1. unpassivated Ge(111)-2×2 surface with germanium adatoms, reaction GeH3SiH3(g) → GeH2SiH3* + H* (dissociative adsorption; GeH2SiH3 goes to the Ge rest atom and H to the Ge adatom) at an adatom and the nearest rest atom (bare Ge and bare Ge), lateral cell area of 1.66 nm²: r²SCAN+rVV10 d_Ge-Ge (new bond, final state) 2.43 Å, bond distance of the new H-Ge bond in the product state 1.56 Å